Pb5HgTe6 [C2/m, No. 12], (0 1 0) surface plane, 6.8 Å film
functional: HISS
calculated VBM–CBM gap: 0.31 eV

La2PdCu [Amm2, No. 38], (0 1 0) surface plane, 7.9 Å film
functional: r²SCAN
calculated VBM–CBM gap: 0.00 eV

TiNbVSn [F-43m, No. 216], (1 1 0) surface plane, 4.5 Å film
functional: PBEsol+DMFT
calculated VBM–CBM gap: 0.00 eV

CdSnAsSb [Cc, No. 9], (0 1 0) surface plane, 13.4 Å film
functional: HLE16
calculated VBM–CBM gap: 0.75 eV

HgAsP, slab model of the (11-20) surface, about 9 Å thick (on the ordered crystal's own axes), with Sb for the outermost P
functional: PBEsol
calculated VBM–CBM gap: 0.00 eV

AgCu4 [I4/mmm, No. 139], (1 1 0) surface plane, 5.6 Å film
functional: HSE06
calculated VBM–CBM gap: 0.00 eV

TiMoReS6 [Cm, No. 8]
functional: OFR2
calculated VBM–CBM gap: 0.00 eV

ordered Cu2Si0.25Ge0.75 [I4mm, No. 107]
functional: PBEsol
calculated VBM–CBM gap: 0.00 eV

Pt5Ni4 [C2/m, No. 12], (1 0 0) surface plane, 8.0 Å film
functional: r2SCAN+rVV10
calculated VBM–CBM gap: 0.00 eV

ZrIrCuAl [F-43m, No. 216], (1 1 0) surface plane, 6.6 Å film
functional: MS1
calculated VBM–CBM gap: 0.00 eV

CaVGe3 [P63/mmc, No. 194], (10-10) surface plane, 5.3 Å film
functional: HISS
calculated VBM–CBM gap: 0.00 eV

Zr3Sn, (001) film, about 10 Å thick
functional: LDA (VWN)
calculated VBM–CBM gap: 0.00 eV

In5S7 [C2/m, No. 12]
functional: HSE06
calculated VBM–CBM gap: 0.00 eV

Cr4Fe5 [I4/mmm, No. 139], (1 0 0) surface plane, 8.3 Å film
functional: PBEsol+DMFT
calculated VBM–CBM gap: 0.00 eV

Pt5Al [P-62m, No. 189], (10-10) surface plane, 8.3 Å film
functional: r²SCAN
calculated VBM–CBM gap: 0.00 eV

CoAgCu4 [P4mm, No. 99], (1 1 0) surface plane, 3.7 Å film
functional: HISS
calculated VBM–CBM gap: 0.00 eV